Computed values

ωB97M-V//ωB97X-D3(BJ) run on gas-phase ion-pair formation e⁻ + Sn(CH2Ph)Cl3 → SnCl3⁻ + CH2Ph⁺ + e⁻ (remark: not checked against measurements) finished: Eth (thermochemical, 0 K) = 5.50 eV
harmonic transition-state theory on RPBE//rev-vdW-DF2 run on the reaction NiCl2* + Al* → AlCl* + NiCl* on Al/Ni-terminated NiAl(110) (remark: a lower minimum than the products' lies just after the saddle) finished: log10(k_rev/s⁻¹) at 300 °C, per site at unit coverages = 1.0
rev-vdW-DF2 run on reaction dmbd* → CH3C(CH)C(CH2)CH3* + H* on Ru(10-11), dmbd: 2,3-dimethylbutadiene (remark: this method missed its lab check) finished: intrinsic activation energy of the surface step, from the adsorbed reactant = 0.31 eV, TS energy vs. gas-phase reactant = -2.44 eV
DD-r2SCAN + one-dimensional multiphonon theory with HSE06 coupling run on zinc-blende Si0.5Ge0.5 in F-43m, Hg substitutional on Si (Hg_Si), an ordered alloy, net spin 3 μB at charge +1 and 2 μB at charge 0 (remark: the spin is unsure; such values missed their lab check badly, and real capture can be far faster) finished: hole capture cross-section σp at 300 K via direct multiphonon emission, defect charge q = 0 before capture = 1.5e-14 cm²
HSE06 hybrid DFT run on α-quartz SiO2, Ge substitutional on Si next to a P substitutional on Si (Ge_Si–P_Si), charge 0, spin 1/2, about C1 symmetry, nucleus: O with 1 Si at 1.60 Å and 1 Ge at 1.78 Å, 1.78 Å from the atom with the most spin, the lower in isotropic coupling's size of 2 such (remark: this charge is never the stable one) finished: local p-channel spin population (PAW-sphere projection) = 0.033 electrons
LAK run on ScFeB4 in Pbam, r2SCAN structure, axes c < a < b finished: Fermi velocity averaged over the Fermi surface = 3.55 ×10⁵ m/s
CCSD(T)//ωB97X-D3(BJ) run on the gas-phase dissociative electron attachment e⁻ + MoH2F4 → MoH2F3 + F⁻ (remark: not checked against measurements) finished: Eth (thermochemical, 0 K) = 0.31 eV
scalar-relativistic CCSD(T) run on two-atom system of uncharged Na and As in free space, lowest electronic state found, head-on collision, by centre-of-mass energy (remark: not checked against measurements) finished: minimum interatomic separation R_min in a collision at 1 eV = 2.014 Å, minimum interatomic separation R_min in a collision at 3 eV = 1.815 Å, minimum interatomic separation R_min in a collision at 10 eV = 1.474 Å, minimum interatomic separation R_min in a collision at 30 eV = 1.160 Å, minimum interatomic separation R_min in a collision at 100 eV = 0.885 Å, minimum interatomic separation R_min in a collision at 300 eV = 0.672 Å
r2SCAN meta-GGA run on excess K atom in non-crystalline Ta2O5, charge +1, mean over cells' lowest sites (remark: this method missed its lab check; a learned potential made the glass) finished: first-neighbour distance of the K atom = 2.54 Å
HISS run on a regular O atom near the interface of amorphous HfO2 on amorphous In2O3, 1.3 Å into the amorphous In2O3 from interface 1, total charge +1, reaction: O-H → H on another O, sought towards the channel's middle (remark: one path at one site in one model; not checked against measurements) finished: forward reaction barrier = 0.13 eV, energy of the transition state relative to the final state = 0.58 eV, reaction energy (negative = exothermic) = -0.45 eV
ωB97M-V//ωB97X-D3(BJ) run on gas-phase dissociation Ru(C2Me2)(CO)3⁻ → Ru(CO)3⁻ + MeC≡CMe, C2Me2: 2-butyne (remark: not checked against measurements) finished: 0 K dissociation energy = 1.40 eV
a mean-field microkinetic model on r2SCAN+rVV10//rev-vdW-DF2 (worse than guessing on published processes) run on thermal ALD of MoSi2 on Si-terminated tetragonal MoSi2(112) from Mo(N(CH3)2)4, then SiH4, then H2, doses: 10 Pa for 2 s then 100 Pa for 10 s then 100 Pa for 10 s, with 5 s purges (remark: this model missed its lab check; growth from the precursor alone may be false; the model has no sink for the precursor's carbon, so any that stays limits growth; near this end, the cycles swing, perhaps falsely, and their mean is taken) finished: ALD window lower temperature limit, 50–400 °C scan = 200 °C
RPBE//rev-vdW-DF2 run on reaction MoH2Cp2* → MoHCp2* + H* on Mo(110) precovered with 4.6 NH per nm², 1.75 nm² cell finished: intrinsic activation energy of the surface step, from the adsorbed reactant = 0.31 eV, TS energy vs. gas-phase reactant = -1.23 eV
r2SCAN+rVV10 run on layered hexagonal phase of Al0.67Sc0.33N with a gallium cation fraction of 8.33%, constrained to stay flat, clamped to the wurtzite phase's (0001) plane at -1% biaxial strain, one quasi-random Al28Sc16Ga4N48 cell finished: effective coordination number (ECN) of Al = 3.4, average bond length of Al = 1.832 Å, effective coordination number (ECN) of Sc = 4.2, average bond length of Sc = 2.026 Å, effective coordination number (ECN) of Ga = 3.2, average bond length of Ga = 1.848 Å
r2SCAN-D4//ωB97X-D3(BJ) run on electron-impact fragmentation of CF3CHO gas into the cation CF2CHO⁺ and the atomic anion F⁻, parent molecule: trifluoroacetaldehyde (remark: not checked against measurements) finished: Eth (thermochemical, 0 K) = 10.70 eV
HSE06 on r2SCAN geometries run on amorphous mixed oxide of indium, gallium and zinc in the atomic proportions 1:1:2, Zn atom (bonded to 4 O at 1.88 to 2.04 Å), defect-free, quenched sample 3 (remark: such values missed their lab check; a learned potential made the glass) finished: zinc-67 quadrupolar coupling C_Q = 23.1 MHz
r2SCAN+rVV10 run on H-covered Si(001)-2×1, with one P atom just under the site, reaction H* + H* → H2(g) (recombinative desorption) at neighbouring atoms of two dimers in one row (Si-H and Si-H), 2.36 nm² cell (remark: not checked against measurements) finished: reaction energy with products at infinite separation = 1.29 eV, ΔE(ads. products), pre-desorption reaction energy = 1.26 eV, E_des of the gaseous product = 0.04 eV
LAK + Landauer transport run on Ni at the Σ7 (321)[-111] symmetric tilt grain boundary in bcc W, substituting for W, 1.06 solute atoms per nm² (remark: the same calculation in r2SCAN missed its lab check on pure metals' clean boundaries; may not be converged) finished: impurity-induced excess boundary resistance (resistance × area) = 0.2 fΩ m², RA product = 1.58 fΩ m², R̄ = 53.4 %, area-normalized Landauer conductance = 0.3384 ×10¹⁵ S/m²
r2SCAN+rVV10 run on GaN in the flat-layer P6_3/mmc-type hexagonal structure (planarity imposed), with Zn on 4.17% and Hf on 4.17% of cation sites, stress-free, one quasi-random Ga44Zn2Hf2N48 cell finished: effective coordination number (ECN) of Ga = 3.5, average bond length of Ga = 1.941 Å, effective coordination number (ECN) of Zn = 3.4, average bond length of Zn = 2.002 Å, effective coordination number (ECN) of Hf = 4.4, average bond length of Hf = 2.075 Å
DFT (PBEsol) run on Al,Nb-codoped polar orthorhombic HfO2 (Pca2₁) with 6.25% Al and 6.25% Nb on the cation sites, (001) film at 0% biaxial strain, one quasi-random Hf28Al2Nb2O64 cell, single domain, axis 1 the long one and 3 along the polarization as counted from fluorite (remark: not checked against measurements) finished: stiffness coefficient C11 = 338 GPa, stiffness coefficient C22 = 385 GPa, stiffness coefficient C33 = 386 GPa, stiffness coefficient C23 = 129 GPa, stiffness coefficient C13 = 100 GPa, stiffness coefficient C12 = 129 GPa
LAK on r2SCAN geometries run on amorphous mixed oxide of indium, gallium and zinc in the atomic proportions 10:1:1, In atom (bonded to 6 O; 3.17 Å from the defect) at interstitial H (charge -1; as H on metal; nearest metals In at 1.8 Å, In at 1.8 Å, In at 3.2 Å, In at 3.3 Å and In at 3.5 Å) (remark: such values missed their lab check, which had only other elements; a learned potential made the glass; usually not the lowest form at this charge; includes a lasting rearrangement of the glass; the sign means little, as η is near 1) finished: nuclear quadrupole interaction constant C_Q(¹¹⁵In) = -112 MHz
PBE0-D3(BJ) run on gas-phase reaction [Pb(OtBu)2]2 → 2 Pb(OtBu)2 (remark: not checked against measurements) finished: ΔH_298K of dissociation = 170.1 kJ/mol, entropy change of the reaction at 298 K and 1 bar = 214 J/(mol K)
PBEsol (partly with r2SCAN force constants) + T-matrix and Boltzmann transport run on monoclinic HfO2 in P21/c, C on Hf's site, charge -4, C relaxed off the site, like an interstitial beside a vacancy, no free-carrier scattering, 1e20 defects/cm³, averaged over directions (remark: the same calculation in r2SCAN missed its lab check on dopants that give free carriers; the host's anharmonic force constants fit less well than usual) finished: lattice thermal conductivity κL at 300 K in the mass-only approximation for defect scattering = 12.2 W/m-K
ωB97M-V//ωB97X-D3(BJ) run on the gas-phase dissociative electron attachment e⁻ + Ge(NH2) → Ge⁻ + NH2 (remark: not checked against measurements) finished: Eth (thermochemical, 0 K) = 2.47 eV